Calculated properties

Within LDA, an As-on-Se substitution (As_Se) (next to 4 Zn) in ordered Cd0.25Zn0.75Se0.5Te0.5 (Pmm2) (1 in 8) (remark: doubtful: it includes the strain energy of another functional's geometry) is found to have a substitution energy of 1.80 eV.

Within HISS, the (0001) face of NiGeO3 (R-3) (13.6 Å film) is found to have a calculated band gap of 5.44 eV.

Sb substituting for Bi in CaCuBi (P63mc) (1 in 8) was studied in GGA-PBEsol, where its lattice constant a equals 4.563 Å, its lattice constant c equals 7.609 Å, its mean distance from the doped site to its 10 nearest neighbours equals 3.060 Å and its change in volume per atom equals -0.333 %.

L10 CoNi was studied in GGA-PBEsol, where its lattice constant a equals 2.422 Å and its lattice constant c equals 3.536 Å.

The (010) face of titanium vanadium nitride Ti2VN3 (P21/m) (8.8 Å film) was studied in GGA-PBEsol, where its mean distance to the nearest neighbour equals 1.988 Å, its distance between the film's outermost nuclei equals 7.338 Å and its shortest distance between two atoms equals 1.886 Å.

The (100) face of lanthanum iron iridium silicide LaFeIrSi2 (I-4m2) (12.2 Å film) was studied in HSE, where its calculated band gap equals 0.00 eV.

A Li-on-Ag substitution (Li_Ag) in Ti-Ag compound Ti2Ag (I4/mmm) (1 in 9) was studied in HSEsol, where its density of states within about 0.4 eV of the Fermi level equals 0.449 states/eV per atom.

Na4H12N8C8O11F (Cm) was studied in HSE (remark: doubtful), where its calculated widest gap near the Fermi level equals 2.173 eV.

the zirconium tantalum carbide Zr3Ta5C8 (C2/m) was studied in optPBE-vdW, where its density of states within about 0.4 eV of the Fermi level equals 0.281 states/eV per atom.

A neutral In vacancy in Rh2PtIn (I4/mmm) (32-atom cell) was studied in HSE12s, where its density of states within about 0.4 eV of the Fermi level equals 0.799 states/eV per atom.

A neutral Rh-on-Pd antisite defect (Rh_Pd) in Rh-Pd-In compound RhPd2In4 (I4/mmm) (28-atom cell, from the pure elements) was studied in r²SCAN, where its formation energy equals 0.03 eV.

A vanadium-on-Ga substitution in SC16 gallium arsenide (1 in 16) was studied in GGA-PBEsol, where its net spin moment of the cell equals 2.028 μB and its largest spin moment on one atom equals 1.740 μB.

Within GGA-PBEsol, a Be-on-Si substitution (Be_Si) in Fe5B2Si (I4/mcm) (1 in 4) (remark: doubtful: it relaxed to a cell whose proportions differ from the given one's by over 8%) is found to have a substitution energy of 0.83 eV.

Within GGA-PBEsol, the (110) face of half-Heusler lithium zinc arsenide (8.3 Å film) is found to have an electron affinity of 3.04 eV.

Sr4Zn3SF13 (Pm) (close pair) was studied in MACE-MPA-0 (machine-learned potential), where its interaction energy of the pair (negative for attraction) equals -0.848 eV.

the zirconium ruthenium antimonide Zr5RuSb3 (P63/mcm) was studied in r²SCAN, where its lattice constant a equals 8.694 Å and its lattice constant c equals 5.864 Å.